pristine ruthenium (0001) substrate, surface Ru atom (bonded to 9 Ru, and to Mo of the adsorbate; level with the adsorbate-free surface's top heavy atom; one of 2 alike) beside intact adsorbed Mo(C6H6)2, surface coverage 0.99 nm⁻² / r2SCAN on r2SCAN+rVV10 geometries (remark: partly dissociated, with a bond stretched by over 18%; at best metastable, as a reacted form is lower) / Bader charge of Ru (ground state): -0.15 e / Bader charge of Ru (with the core hole, counting its charge): -0.43 e
MoSi2 (I4/mmm), free-standing 0.58 nm diameter [110] nanowire, 9 atoms per repeat, as Mo3Si6 / PBEsol on rescaled r2SCAN geometries (remark: this method missed its lab check on elements' work functions; partly reconstructed from the ideal cut; counted from a Fermi level inside its gap) / work function: 4.71 eV
Cl-terminated Si(001)-(2×1) under −3.0% in-plane strain, reaction SiCl2(g) + Cl* → SiCl3* (insertion in a surface bond) at a surface Si atom, surface supercell of 2.22 nm² / transition-state theory on rev-vdW-DF2//r2SCAN+rVV10 (remark: not checked against measurements) / log10 of the rate of crossing the barrier in s⁻¹ (from the gas at 1 Torr, per free site, 400 °C): -1.1 / log10 of the rate of crossing the barrier in s⁻¹ (from the gas at 1 Torr, per free site, 600 °C): -0.6 / log10 of the rate of crossing the barrier in s⁻¹ (from the gas at 1 Torr, per free site, 800 °C): -0.2 / log10 of the rate of crossing the barrier in s⁻¹ (from the gas at 1 Torr, per free site, 1000 °C): 0.1 / log10 of the rate constant of crossing the barrier in s⁻¹ (from the adsorbed state, 400 °C): 7.9 / log10 of the rate constant of crossing the barrier in s⁻¹ (from the adsorbed state, 600 °C): 8.7
a-InGaZnO4 cooled at a rate of 270 × 10¹² K/s, In atom (neighbours O at 2.12, 2.25, 2.26, 2.28 and 2.30 Å; H at 1.90 Å; nearest metal Ga at 2.99 Å; 1.9 Å from the defect) at interstitial H (charge -1; as H on metal; nearest metals In at 1.9 Å, In at 1.9 Å, Zn at 2.9 Å, Ga at 3.1 Å and Zn at 3.7 Å) / HSE06 ΔSCF on r2SCAN geometries (remark: not checked against measurements; a learned potential made the glass; usually not the lowest form at this charge; without the cell's charged background, about 0.2 eV higher per unit of positive charge) / core-level In 3d binding-energy shift (relative to its element's mean in the defect-free film): 0.20 eV
tetragonal polymorph of HfO2 (P42/nmc) with titanium replacing 6.25% of the host cations, lattice-matched to the polar phase's (001) plane under 0% biaxial strain, own minimum-energy orientation, cation disorder from a single Hf30Ti2O64 SQS / r2SCAN+rVV10 (remark: the tetragonal cell is distorted, and is tetragonal only on average) / mean Bader charge of Ti: 2.35 e / mean Bader charge of Hf: 2.73 e / mean Bader charge of O: -1.35 e
OH-terminated m-HfO2(-111) (terminal OH: 2.3 nm⁻², bridging OH: 2.3 nm⁻²), Cl atom (bonded to Zr) of intact adsorbed ZrCl4, surface coverage 0.76 nm⁻² / HSE06 ΔSCF on r2SCAN+rVV10 geometries (remark: not checked against measurements; at best metastable, as a reacted form is lower; a bond of the surface opens) / core-level Cl 2p3/2 binding-energy shift (relative to Cl bonded to Zr in gaseous ZrCl4): -2.65 eV
surface-bound SiCl on the Si-terminated (112) plane of tetragonal-phase WSi2, A = 1.24 nm² / rev-vdW-DF2 (remark: not checked against measurements; the surface itself rearranges; at best metastable in rev-vdW-DF2) / mean formation energy per adsorbate (9.6 per nm², against SiH4(g), HCl(g) and H2(g)): -1.11 eV
reaction RhCp(CO)2(g) + 5/4 O2(g) → Rh(s) + 3/4 CpH(g) + CO2(g) + 9/4 CO(g) + 1/4 H2O(g) / ωB97M(2) with measured sublimation enthalpies (remark: the same calculation in ωB97M-V missed its lab check) / reaction enthalpy at 298 K: -4.22 eV
bare (0001)-oriented α-Al2O3 substrate, ordered monolayer of the phosphonic acid C12H11O3P (R-PO(OH)2 → RPO3H* + H*, R = biphenyl-4-yl, H* on a surface anion) / BEEF-vdW on rev-vdW-DF2 geometries (remark: this kind of calculation missed its lab check; at one density or more, protons moved, so the layer isn't quite the equation's product; at one density or more, includes a rearrangement of the surface) / packing density with the lowest energy per molecule (out of 2.56, 3.41 and 5.11): 2.56 molecules/nm²
polar orthorhombic (Pca21) Hf0.5Zr0.5O2 with Ti on 6.25% of the cation sites, lattice-matched to the polar phase's (111) plane under +2% biaxial strain, own minimum-energy orientation, cation disorder from a single Hf15Zr15Ti2O64 SQS / r2SCAN+rVV10 (remark: not checked against measurements) / shortest edge of the pseudocubic cell: 5.056 Å / middle edge of the pseudocubic cell: 5.078 Å / longest edge of the pseudocubic cell: 5.306 Å
the gas-phase ion-pair formation e⁻ + MoO2Et → MoO2⁻ + C2H5⁺ + e⁻ / CCSD(T)//ωB97X-D3(BJ) (remark: not checked against measurements; some of this molecule's thresholds have a large triples correction) / thermochemical threshold energy at 0 K: 9.18 eV
the reaction CH2C(O)O* → CH2* + CO2* on Cu(111) / rev-vdW-DF2 / C-C distance in the transition state (breaking bond): 2.19 Å / magnitude of the transition state's imaginary frequency (rigid slab): 304 cm-1 / net Bader charge on the adsorbate in the transition state: -0.78 e / zero-point correction to the forward barrier: -0.12 eV
Co_2 on TiN(111):F, with F in all sites of the next N layer, energetically preferred flat adsorption geometry / r2SCAN+rVV10 (remark: an idealized termination) / shortest Co-Co distance within the cluster: 2.14 Å / shortest distance to a surface F atom: 2.11 Å / net Bader charge on the cluster: 0.52 e / net Hirshfeld spin moment on the cluster: 4.5 μB / adhesion energy against the free cluster frozen in this shape (positive if bound): 0.58 eV
a free-standing (001) film of 6 cation layers cut from polar orthorhombic (Pca21) HfO2, polar axis c, 1×2 cell, with 2 × (OH⁻ added on the positive face and H⁺ added on the negative face), doped with 2 Nd for Hf and 1 O vacancy per 52 Å² cell, dopants in the outermost cation layer at the polarization's negative face / LDA on r2SCAN+rVV10 geometries (remark: not checked against measurements; sensitive to the arrangement of H) / change on doping in the vacuum-level step (polarization's positive face minus polarization's negative face): 0.30 eV
single Cr atom on unsupported 1H-phase MoS2 monolayer with a pore left by removing one Mo and its full shell of six S / r2SCAN+rVV10 (remark: this method missed its lab check; the empty opening is metastable) / binding energy (at its deepest site, against the free atom, positive if bound): 5.13 eV / energy relative to bulk Cr (at its deepest site): -1.38 eV / energy relative to an adatom on the pristine sheet (at its deepest site): -3.76 eV
gas-phase dissociative ionization e⁻ + SnMe3 → SnMe2 + CH3⁺ + 2 e⁻ / CCSD(T)//ωB97X-D3(BJ) (remark: not checked against measurements) / thermochemical threshold energy at 0 K: 11.44 eV
P21/c Hf0.5Zr0.5O2 with 3.12% of the cations replaced by Ti, zero pressure, one Zr16Hf15TiO64 SQS / HSE06 hybrid DFT (remark: not checked against measurements) / shortest edge of the pseudocubic cell: 5.129 Å / middle edge of the pseudocubic cell: 5.176 Å / longest edge of the pseudocubic cell: 5.308 Å
gaseous InMe2(OCH2CF3), name: dimethyl(2,2,2-trifluoroethoxo)indium / ωB97M-V//ωB97X-D3(BJ) / In 5p share of the extra electron's orbital in the relaxed anion: 43 % / In 5s share of the extra electron's orbital in the relaxed anion: 24 % / C 2p share of the extra electron's orbital in the relaxed anion: 12 % / H 1s share of the extra electron's orbital in the relaxed anion: 5 % / O 2p share of the extra electron's orbital in the relaxed anion: 4 % / share of the extra electron's orbital in the relaxed anion that lies outside the free atoms' occupied shells: 8 %
gas-phase dissociative ionization e⁻ + HfCl2(OEt) → HfCl(OEt)⁺ + Cl + 2 e⁻ / CCSD(T)//ωB97X-D3(BJ) (remark: not checked against measurements) / thermochemical threshold energy at 0 K: 11.91 eV
the gas-phase reaction AsF3 + NH3 → AsF2(NH2) + HF / transition-state theory on ωB97M(2)//PBE0-D3(BJ) (remark: not checked against measurements; the barrier from the reactants' complex may be much higher) / log10 of the rate per molecule in s⁻¹ under 100 Pa of the co-reactant (200 °C): -4.1 / log10 of the rate per molecule in s⁻¹ under 100 Pa of the co-reactant (300 °C): -2.9 / log10 of the rate per molecule in s⁻¹ under 100 Pa of the co-reactant (400 °C): -2.0
gaseous VO2Cl, name: chlorodioxovanadium / binary-encounter-Bethe (BEB) theory on Hartree-Fock orbitals with an ωB97M-V threshold (remark: not checked against measurements; its ionization threshold is unsure; Hartree-Fock's electronic state may differ from DFT's) / total electron-impact ionization cross section at 100 eV: 8.27 Å² / total electron-impact ionization cross section at 200 eV: 7.02 Å² / total electron-impact ionization cross section at 500 eV: 4.37 Å² / total electron-impact ionization cross section at 1000 eV: 2.72 Å²
(101) face of alpha-cristobalite SiO2 carrying 4.9 hydroxyls per square nanometre as single silanols, surface O atom (bonded to H and Si, and to La of the adsorbate; donating an H bond to O; 0.4 Å below the adsorbate-free surface's top heavy atom) beside the adsorbed product of the step La-O-H* + HfCl4 → La-O-HfCl3* + HCl (earlier: LaCp3 binds at O-H and loses Cp as CpH, then H2O replaces the grafted group's Cp with OH, releasing CpH (twice)), surface coverage 0.61 nm⁻² / PBEsol ΔSCF on r2SCAN+rVV10 geometries (remark: its lab check passed, but had no case like this; the product may have lower forms) / core-level O 1s binding energy (from the vacuum level of the adsorbate-free surface, calibrated to one measured line): 537.96 eV / core-level O 1s binding-energy shift (relative to the substrate's own line): 0.02 eV
beta-gallium sesquioxide (#12), phosphorus substitutional on oxygen (P_O), P off-center from the threefold O site adjoining two tetrahedrally coordinated Ga, charge state -1, at 1×10²⁰ defects cm⁻³, excluding scattering by free carriers / HSE06 (partly with r2SCAN force constants) + T-matrix and Boltzmann transport (remark: the same calculation in r2SCAN missed its lab check on dopants that give free carriers; the defect's scattering is probably a little low) / mean phonon-defect scattering rate from the force-constant change alone (1.5 THz): 12 ns⁻¹ / mean phonon-defect scattering rate from the force-constant change alone (2 THz): 77 ns⁻¹ / mean phonon-defect scattering rate from the force-constant change alone (3 THz): 120 ns⁻¹ / mean phonon-defect scattering rate from the force-constant change alone (4 THz): 110 ns⁻¹ / mean phonon-defect scattering rate from the force-constant change alone (6 THz): 97 ns⁻¹
single Y atom on free-standing graphene with a divacancy co-doped by N and O alternating over its 4 rim sites, TS for passing through the sheet / r2SCAN+rVV10 / distance from the sheet's mid-plane: 1.05 Å / Bader charge of Y: 2.09 e / Hirshfeld moment of Y: 0.05 μB / net spin moment: 1 μB / shortest Y-O distance: 2.15 Å / shortest Y-N distance: 2.20 Å
Cr3Si-type Mo3Sn / PBEsol + Boltzmann transport (remark: the same calculation in r2SCAN missed its lab check) / electron mean free path at 295 K, as ρλ over the phonon-limited resistivity: 5.70 nm / current-weighted electron mean free path at 295 K: 5.88 nm
4H-SiC/SiO2 heterostructure formed on the polar faces, O atom (bonded to 1 C at 1.47 Å and 1 Si at 1.64 Å with an angle of 115°; bonded to the added C; 0.8 Å into the amorphous SiO2 from the interface at the Si face (0001) of 4H-SiC) at interstitial C (charge 0; 1.0 Å into the amorphous SiO2 from the interface at the Si face (0001) of 4H-SiC) in a stack / PBEsol ΔSCF on HSE06 geometries (remark: atoms' shifts narrowly missed their lab check; one small model of the interface; a bond of the stack has broken) / core-level O 1s binding-energy shift (relative to the same atom without the defect): -0.33 eV / initial-state part of the O 1s shift (relative to the same atom without the defect): 0.01 eV / final-state (screening) part of the O 1s shift (relative to the same atom without the defect): -0.34 eV
polar Pca2₁ phase of Hf0.5Zr0.5O2 with 6.25 cat.% Gd and compensating vacancies on 1.56% of O sites, (001) film, -3% biaxial strain, Hf15Zr15Gd2O63 SQS cell, single domain, axis 1 = long axis, axis 3 ∥ P (fluorite reference) / r2SCAN+rVV10 (remark: not checked against measurements) / piezoelectric constant e31: -0.53 C/m² / piezoelectric constant e32: -2.10 C/m² / piezoelectric constant e15: 0.08 C/m² / piezoelectric constant e24: 0.85 C/m²
the gas-phase dissociation AlCl(OH)2 → Al(OH)2 + Cl / r2SCAN-D4//ωB97X-D3(BJ) (remark: not checked against measurements) / bond dissociation energy at 0 K: 5.00 eV
amorphous SiO2 with an amorphous Al2O3 overlayer, Si atom (bonded to 3 O at 1.62 to 1.63 Å and 1 Si at 2.31 Å; 1.5 Å from the defect's centre; 1.0 Å into the amorphous SiO2 from the interface) at an O vacancy (charge 0; 1.7 Å into the amorphous SiO2 from the interface) in a stack / HSE06 ΔSCF (remark: atoms' shifts narrowly missed their lab check; one small model of the interface; the frozen core made Si's shifts 12% too large in test molecules) / core-level Si 2p binding-energy shift (relative to the same atom without the defect): -0.65 eV
gaseous Zr(NMe2)(OH), name: (dimethylamido)(hydroxo)zirconium / r2SCAN-D4//ωB97X-D3(BJ) (remark: a ground state's spin is unsure) / electronic energy of the triplet relative to the singlet: -0.05 eV
isolated neutral H–Zr diatomic system, in the lowest electronic state located / scalar-relativistic r2SCAN / energy of the next electron configuration found above the lowest (0.25 Å apart): 0.50 eV / energy of the next electron configuration found above the lowest (0.3 Å apart): 0.57 eV / energy of the next electron configuration found above the lowest (0.35 Å apart): 0.64 eV / energy of the next electron configuration found above the lowest (0.4 Å apart): 0.15 eV / energy of the next electron configuration found above the lowest (0.45 Å apart): 0.28 eV / energy of the next electron configuration found above the lowest (0.5 Å apart): 0.34 eV
the gas-phase reaction [InMe2(SH)]2 → 2 InMe2(SH) / a collision-limit estimate on CCSD(T)//PBE0-D3(BJ) (remark: not checked against measurements) / log10 of an upper bound on the high-pressure rate constant in s⁻¹ (200 °C): 4.9 / log10 of an upper bound on the high-pressure rate constant in s⁻¹ (300 °C): 7.6 / log10 of an upper bound on the high-pressure rate constant in s⁻¹ (400 °C): 9.5